Computed values

rev-vdW-DF2 predicts that TiHCl adsorbed on the N/Ti termination of TiN(100) has a d_min(Ti–N), adsorbate Ti to surface N of 1.87 Å, a d_min(Ti_ads-Ti_surf) of 2.87 Å, a d_min(Cl–Ti), adsorbate Cl to surface Ti of 2.66 Å, a d_min(H–Ti), adsorbate H to surface Ti of 1.96 Å, a Ti–Cl bond distance in the adsorbate of 2.32 Å and a Ti–H bond distance in the adsorbate of 1.85 Å.